Computed values

At the ωB97M-V//ωB97X-D3(BJ) level, the gas-phase dissociation HfF3(NH3)⁻ → HfF2(NH3) + F⁻ (remark: not checked against measurements; the spin-orbit correction may lower a closed shell slightly too much) shows an E_diss at 0 K of 3.97 eV. According to ωB97M-V//ωB97X-D3(BJ), the gas-phase dissociation GeH(OMe)2⁺ → Ge(OMe)2⁺ (rearranged) + H (remark: not checked against measurements) has an E_diss at 0 K of 2.86 eV. At the ωB97M-V//ωB97X-D3(BJ) level, the gas-phase dissociation InMe(nBu)⁻ → InMe + nBu⁻ (remark: not checked against measurements) shows an E_diss at 0 K of 2.24 eV. According to ωB97M-V//ωB97X-D3(BJ), bond cleavage in gaseous SbClBr⁻ yielding SbBr⁻ and a neutral Cl atom (remark: not checked against measurements; a ground state's spin is unsure) has an E_diss at 0 K of 3.46 eV. According to ωB97M-V//ωB97X-D3(BJ), the gas-phase dissociation Mo(NtBu)H2⁻ → MoH2 + NtBu⁻ (remark: not checked against measurements) has an E_diss at 0 K of 5.19 eV. According to ωB97M-V//ωB97X-D3(BJ), the gas-phase dissociation SnCl3(NEtMe)⁺ → SnCl3⁺ + NEtMe (remark: not checked against measurements; the ion is at best metastable) has an E_diss at 0 K of 2.97 eV. At the ωB97M-V//ωB97X-D3(BJ) level, the gas-phase dissociation TeH(tBu)⁻ (in loosely held pieces) → TeH⁻ + tBu (remark: not checked against measurements) shows an E_diss at 0 K of 0.22 eV. At the ωB97M-V//ωB97X-D3(BJ) level, the CHClBr⁺ + Br dissociation channel of the isolated, rearranged CHClBr2⁺ ion (remark: not checked against measurements) shows an E_diss at 0 K of 0.44 eV.